{"compound": "Bi₂CdCa₂", "space_group": "Cmc2₁, no. 36", "system": "Hg_{Cd} defect, substituted fraction x = 1/6", "method": "PBEsol", "energy of substitution [eV]": 0.1}
{"compound": "Chevrel-phase Mo₃Se₄", "system": "C_{Se} defect (3-fold site), substituted fraction x = 1/16", "method": "PBEsol", "energy of substitution [eV]": 3.2}
{"compound": "MgWRh2", "space_group": "P4/mmm", "system": "Ta substituting for W, 1 in 8", "method": "r²SCAN", "energy of substitution [eV]": -1.1}
{"compound": "Pd₂Te₃", "space_group": "R3̄c, no. 167", "system": "Br_{Te} defect, substituted fraction x = 1/18", "method": "PBEsol", "energy of substitution [eV]": 0.0}
{"compound": "Cu₃Co₂Ti₃", "space_group": "P6̄2m, no. 189", "system": "Au_{Cu} defect, substituted fraction x = 1/9", "method": "HSE06", "energy of substitution [eV]": -0.7}
{"compound": "BeNa₂GeSe₄", "space_group": "I4̄, no. 82", "system": "Bi_{Ge} defect, substituted fraction x = 1/4", "method": "r²SCAN", "energy of substitution [eV]": 1.3}
{"compound": "CoInSb", "space_group": "F4̄3m, no. 216", "system": "Ir_{Co} defect, substituted fraction x = 1/8", "method": "r²SCAN", "energy of substitution [eV]": -0.8}
{"compound": "Y9In3N2", "space_group": "P-3m1", "system": "Pb substituting for In (site 2 of 2), 1 in 6", "method": "PET-OMat-S (machine-learned potential)", "energy of substitution [eV]": 0.1}
{"compound": "Ag₃SiF₇", "space_group": "Cm, no. 8", "system": "In_{Si} defect, substituted fraction x = 1/4", "method": "PBEsol", "energy of substitution [eV]": 4.9}
{"compound": "TaZr₅Sb₂", "space_group": "C2/c, no. 15", "system": "Pb_{Sb} defect, substituted fraction x = 1/8", "method": "r²SCAN", "energy of substitution [eV]": 1.2}
{"compound": "CdI2-type SiS2", "space_group": "P-3m1", "system": "Li substituting for Si, 1 in 9", "method": "r2SCAN+D3(BJ)", "energy of substitution [eV]": 2.6}
{"compound": "In₂Si₂O₇", "space_group": "Fd3̄m, no. 227", "system": "Te_{In} defect, substituted fraction x = 1/8", "method": "HSE06", "remark": "doubtful: it includes the strain energy of another functional's geometry", "energy of substitution [eV]": 5.6}
{"compound": "Sn₃Pd₂RuMg₃", "space_group": "P6̄2m, no. 189", "system": "Ga_{Sn} defect, substituted fraction x = 1/9", "method": "r2SCAN+rVV10", "remark": "doubtful: it includes the strain energy of another functional's geometry", "energy of substitution [eV]": 0.0}
{"compound": "Zn2SiO4", "space_group": "I-42d", "system": "As substituting for Si, 1 in 6", "method": "PET-OMat-S+D3(BJ) (machine-learned potential)", "energy of substitution [eV]": 5.7}
{"compound": "VTc", "space_group": "Pm-3m", "system": "Cd substituting for Tc, 1 in 16", "method": "LDA", "remark": "doubtful: it includes the strain energy of another functional's geometry", "energy of substitution [eV]": 2.2}
{"compound": "MgGa", "space_group": "Cmcm", "system": "Pb substituting for Mg, 1 in 12", "method": "LDA", "remark": "doubtful: it includes the strain energy of another functional's geometry", "energy of substitution [eV]": 0.9}
{"compound": "In₅NiLa₃", "space_group": "P31m, no. 157", "system": "Sn_{In} defect (9-fold site), substituted fraction x = 1/15", "method": "r²SCAN", "energy of substitution [eV]": -0.4}
{"compound": "HfMoSi", "space_group": "P31m", "system": "W substituting for Mo, 1 in 9", "method": "PBEsol", "energy of substitution [eV]": 0.3}
{"compound": "MgZn2O3", "space_group": "C2221", "system": "Al substituting for Mg, 1 in 8", "method": "r²SCAN", "energy of substitution [eV]": -0.4}
{"compound": "Pt₂SnS₄Se₂", "space_group": "P3m1, no. 156", "system": "Sb_{Sn} defect, substituted fraction x = 1/4", "method": "rVV10", "energy of substitution [eV]": 0.8}
{"compound": "Ti₈C₃N₂", "space_group": "C2/m, no. 12", "system": "Pb_{Ti} defect (next to 3 C and 1 N), substituted fraction x = 1/16", "method": "PET-OMat-S (machine-learned potential)", "energy of substitution [eV]": 5.2}
{"compound": "WTa", "space_group": "P1̄, no. 2", "system": "Mo_{Ta} defect (site 3 of 4), substituted fraction x = 1/16", "method": "HSE06", "energy of substitution [eV]": -0.5}
{"compound": "Sb4Te3", "space_group": "R-3m", "system": "Zr substituting for Sb (6-fold site), 1 in 16", "method": "HSE06", "remark": "doubtful: it includes the strain energy of another functional's geometry", "energy of substitution [eV]": -1.8}
{"compound": "Al₂HgSeTe₃", "space_group": "P1, no. 1", "system": "Sb_{Se} defect, substituted fraction x = 1/5", "method": "HSE06", "energy of substitution [eV]": 2.1}
{"compound": "MoTaV₂S₈", "space_group": "P6̄m2, no. 187", "system": "I_{S} defect (site 4 of 4), substituted fraction x = 1/24", "method": "r2SCAN+D3(BJ)", "energy of substitution [eV]": 0.8}
{"compound": "PtIn2", "space_group": "Fm-3m", "system": "Cr substituting for Pt, 1 in 8", "method": "r2SCAN+rVV10", "energy of substitution [eV]": 2.8}
{"compound": "In4Ga2AlP7", "space_group": "R3m", "system": "Hg substituting for In (site 3 of 4), 1 in 12", "method": "PET-OMAD-S (machine-learned potential)", "energy of substitution [eV]": 1.1}
{"compound": "Mo₃S₄", "space_group": "R3̄, no. 148", "system": "Mn_{Mo} defect, substituted fraction x = 1/12", "method": "r²SCAN", "energy of substitution [eV]": 0.6}
{"compound": "MoSi2-type AlAu₂", "system": "Cd_{Al} defect, substituted fraction x = 1/16", "method": "LDA", "remark": "doubtful: it includes the strain energy of another functional's geometry", "energy of substitution [eV]": 1.0}
{"compound": "Fe6CoGe", "space_group": "P4/mmm", "system": "Ga substituting for Co, 1 in 4", "method": "PBEsol", "energy of substitution [eV]": -0.6}
{"compound": "Pt2Ga2Al", "space_group": "P-3m1", "system": "Sn substituting for Ga, 1 in 18", "method": "r2SCAN-L", "remark": "doubtful: it includes the strain energy of another functional's geometry", "energy of substitution [eV]": 0.7}
{"compound": "Zn₅Ba", "space_group": "Cmcm, no. 63", "system": "Cd_{Zn} defect (site 2 of 3), substituted fraction x = 1/20", "method": "PET-OMAD-S (machine-learned potential)", "energy of substitution [eV]": 0.2}